At the a test of r²SCAN's magnetic order (no splitting calculated) level, FeK2CsH6 (I4/mmm) shows a HSE06 mean altermagnetic band splitting of 0.000 eV.